{"formula": "Cr4CN3", "sg": "Pm-3m", "case": "at a pressure of 7.5 GPa", "xc": "r2SCAN", "remark": "doubtful", "V/N [Å3/atom]": 8.8}
{"formula": "niobium carbide (Nb5C6)", "sg": "P6_3/mcm", "xc": "PBE", "V/N [Å3/atom]": 12.0}
{"formula": "ZrSiC2", "sg": "P3m1", "case": "uniaxially strained by +2% along [1-100]", "xc": "PBE", "length of lattice vector a [Å]": 3.389, "lattice constant c [Å]": 11.08, "theoretical density [g/cc]": 4.374, "average nearest-neighbor distance [Å]": 1.991, "shortest Si–neighbor distance in the first coordination shell [Å]": 1.857, "largest Si–ligand distance in the first coordination shell [Å]": 2.050}
{"formula": "Zr2TiN3", "sg": "P-3m1", "xc": "PBE", "calculated Eg [eV]": 0.00}
{"formula": "Li2Al2Se3Te", "sg": "C2", "xc": "PBE", "V/N [Å3/atom]": 25.4}
{"formula": "HfSnSiGeO8", "sg": "Cm", "xc": "PBE", "V/N [Å3/atom]": 12.0}
{"formula": "ordered W0.5Mo0.5S2", "case": "two-dimensional structure, isotropic in-plane strain of +1.5%", "xc": "PBE", "average nearest-neighbor distance [Å]": 2.424, "out-of-plane distance between the outermost atoms [Å]": 3.102, "shortest W–neighbor distance in the first coordination shell [Å]": 2.420, "largest W–ligand distance in the first coordination shell [Å]": 2.428}
{"formula": "Hf8C3N3", "sg": "C2/m", "xc": "PBEsol", "calculated Eg [eV]": 0.00}
{"formula": "cubic indium arsenide", "sg": "F-43m", "case": "+6.75% shear deformation between [001] and [110]", "xc": "PBEsol", "lowest optical-branch frequency at the BZ center (negative for an imaginary mode) [cm^-1]": 203.4}
{"formula": "titanium tantalum silicide (TiTaSi2)", "sg": "Pmmm", "case": "constrained to the TiVSi2 lattice", "xc": "PET-MAD-S 1.6 (machine-learned potential)", "remark": "without LO-TO splitting", "top zone-centre optical mode [cm^-1]": 438}
{"formula": "hafnium silicate", "sg": "P-6m2", "xc": "LAK", "remark": "doubtful", "direction-averaged hole mass mh (harmonic mean) [m_0]": 2.122}
{"formula": "HfZr2TiO8", "sg": "I-42m", "case": "-1.5% uniaxial strain along [100]", "xc": "r2SCAN", "electron band mass [m_0]": 3.01}